Computed values

amorphous SiO2 with 4.1 OH per nm², reaction (O)2GaMe* + H2O → (O)2Ga(OH)* + CH4 (co-reactant's ligand exchange; following O-H* + GaMe3 → O-GaMe2* + CH4 and then O-H* + O-GaMe2* → (O)2GaMe* + CH4; the grafted Ga is bonded to two O of the surface), 1.45 nm² cell; r²SCAN+rVV10 (remark: one patch of a glass that a learned potential made); pre-reaction HOMO level of the slab relative to E_vac: -7.70 eV; slab ε_LUMO referenced to the vacuum level (before reaction): -1.76 eV; change in outward dipole moment per cell from the initial surface to the transition state: 0.22 e Å
Ge(111) with a single hydrogen atom chemisorbed on each first-layer germanium atom, etch step (*Ge)Ge(OH)3 + HF(g) → *GeH + GeF(OH)3(g) (HF breaking the last Ge-Ge back bond; once the site has reacted with 2 H2O), 1.25 nm² cell; r²SCAN+rVV10 (remark: its k-points omit Γ, so the gap may be too wide); E_HOMO (slab, before reaction, vs. vacuum): -4.72 eV; position of the slab's lowest empty level prior to reaction, with the vacuum level set to zero: -3.22 eV
Si(100)(2×1) with two H atoms per dimer (one on each Si), etch step (*Si)2(*SiH)SiH + CF3(g) → (*Si)2(*SiH)Si• + CHF3(g) (CF3• taking H), 1.18 nm² cell; r²SCAN+rVV10 (remark: its k-points omit Γ, so the gap may be too wide); E_HOMO (slab, before reaction, vs. vacuum): -5.25 eV; position of the slab's lowest empty level prior to reaction, with the vacuum level set to zero: -3.56 eV; top of the slab's occupied states relative to vacuum at the end of the step, with any evolved gas removed: -5.11 eV